First-principles data

## ZrTiVN4 [Cmc21]
PET-OMat-S (machine-learned potential) results
shear modulus (Hill average): 140.2 GPa
Young's modulus (Hill average): 336.1 GPa
highest zone-centre vibration of the computed cell: 720.6 cm⁻¹
Poisson's ratio (Hill average): 0.199
longitudinal speed of sound in a polycrystal: 8.086 km/s
transverse speed of sound in a polycrystal: 4.958 km/s

## V4O2H7F [P1]
DFT-r2SCAN results
remark: doubtful
hole mass (harmonic mean over directions): 1.871 m_e

## PbTe2 [I4/mcm], P on the Te site, 1 of 16 replaced
DFT-r2SCAN results
lattice constant a: 6.964 Å
lattice constant c: 8.257 Å
mean distance from the doped site to its nearest neighbour: 2.515 Å
change in volume per atom: -1.304 %

## Y4IrIn [F-43m], Ru on the Ir site, 1 of 4 replaced
DFT-PBEsol results
density of states within about 0.4 eV of the Fermi level: 0.833 states/eV per atom

## Pd2In [Pnma]
DFT-r2SCAN results
density of states within about 0.4 eV of the Fermi level: 0.389 states/eV per atom

## Mg5RhIn2 [Amm2]
DFT-PBEsol results
formation energy: -0.20 eV per atom

## MgSn3O4, nanosheet
HSEsol results
calculated band gap: 1.54 eV

## Ba2Sr2Cu [P4/mmm]
HSEsol results
density of states within about 0.4 eV of the Fermi level: 0.899 states/eV per atom

## ordered Sr0.5Ca0.5Co2N2 [I422]
DFT-HSE06 results
volume: 14.2 Å³ per atom

## double perovskite Ba2MgUO6, neutral Mg antisite on the U site, 40 atoms per supercell
DFT-PBEsol results
net spin moment of the cell: 4 μB
largest spin moment on one atom: 0.393 μB

## U3Fe2PtGa3 [P3], Au on the Fe site (next to 6 Ga and 3 U), 1 of 6 replaced
MS1 results
remark: doubtful: it includes the strain energy of another functional's geometry
substitution energy: -0.48 eV

## MgScIr2Ga2, (11-20)-oriented film, thickness of about 9 Å, with substitution of the outermost Ga by Ge
DFT-r2SCAN results
remark: doubtful
density of states within about 0.2 eV of the Fermi level: 0.421 states/eV per atom

## Rh8Pt [I4/mmm], (100) face, 8.1 Å thick film
r²SCAN+SOC results
remark: doubtful: it includes the strain energy of another functional's geometry
surface energy: 2.60 J/m²

## Si2CGe [Fmm2]
DFT-r2SCAN results
lattice constant a: 3.495 Å
lattice constant b: 8.844 Å
lattice constant c: 8.465 Å
density: 3.575 g/cm³
mean distance to the nearest neighbour: 1.958 Å
shortest distance between two atoms: 1.924 Å

## KRuTeO6 [P312]
DFT-HSE06 results
remark: not the ground state
volume: 15.6 Å³ per atom

## strontium orthostannate (Sr2SnO4) [Pbam], neutral native Sr interstitial, 28 atoms per supercell
vdW-DF3-opt2 results
calculated gap between filled and empty levels: 0.121 eV

## gadolinium niobate (GdNbO4) [C2/c]
PBEsol+SOC results
net magnetic moment: 1.16 μB per atom

## BaZnIn4 [Cmcm], (110) face, 4.5 Å thick film
DFT-PBEsol results
surface energy: 0.66 J/m²

## ZrTi2Pt9 [P-3m1]
DFT-r2SCAN results
density: 17.32 g/cm³
mean distance to the nearest neighbour: 2.775 Å
lattice constant a: 5.602 Å
lattice constant c: 6.854 Å
mean distance from Ti to its 12 nearest neighbours: 2.792 Å
mean distance from Zr to its 12 nearest neighbours: 2.816 Å

## Cu2AlTeSe2 [Cmc21], (110) face, 11.9 Å thick film
r²SCAN+D3(BJ) results
surface energy: 0.61 J/m²

## LaRuZn, (10-10) film, about 12 Å thick (on the ordered crystal's own axes), with Y for the outermost La
DFT-HSE06 results
calculated band gap: 0.00 eV

## ordered In0.5Al1.5BP3 [P1], neutral B vacancy (site 2 of 2), 24 atoms per supercell
DFT-HSE06 results
calculated widest gap near the Fermi level: 0.618 eV
calculated gap between filled and empty levels: 0.000 eV

## TlInF3 [C2/m], (110) face, 12.5 Å thick film
HSEsol results
ionization potential: 6.46 eV

## MgTiPdIn [P4mm], Cd on the In site, 1 of 8 replaced
optPBE-vdW results
density of states within about 0.4 eV of the Fermi level: 0.827 states/eV per atom

## TiCrAlC [P-6m2], neutral C vacancy, 32-atom cell, chemical potentials of the pure elements
DFT-PBEsol results
remark: doubtful: the cells may be in different spin or electronic states, so their differences needn't come from the stated change
formation energy: 2.46 eV

## CoNiGe, (10-10) film, about 11 Å thick (on the ordered crystal's own axes), with Ru for the outermost Co
BEEF-vdW results
work function: 5.13 eV

## PdAu2Zn6 [C2/m], (100) face, 16.7 Å thick film
DFT-PBEsol results
work function: 4.36 eV

## 4Ha-niobium diselenide, Cl on the Se site (site 1 of 4), 1 of 24 replaced
r²SCAN+D3(BJ) results
lattice constant a: 3.451 Å
lattice constant c: 25.36 Å
mean distance from the doped site to its 3 nearest neighbours: 2.563 Å
change in volume per atom: 0.109 %

## Ta2Sn [I4/mmm], (001) face, 9.0 Å thick film
DFT-r2SCAN results
mean distance to the nearest neighbour: 2.789 Å
distance between the film's outermost nuclei: 7.133 Å
shortest distance between two atoms: 2.767 Å

## Sr2Zn4In3Ge [C222], Tl on the In site (4-fold site), 1 of 9 replaced
DFT-r2SCAN results
substitution energy: 0.39 eV

## Bi3InTe6 [Cm], Zr on the Bi site (site 3 of 3), 1 of 9 replaced
r²SCAN+D3(BJ) results
remark: doubtful: it includes the strain energy of another functional's geometry
substitution energy: -1.41 eV

## Cs2PdH4 [P42/mnm], (100) face, 12.2 Å thick film
DFT-HSE06 results
distance between the film's outermost nuclei: 11.13 Å
shortest distance between two atoms: 1.633 Å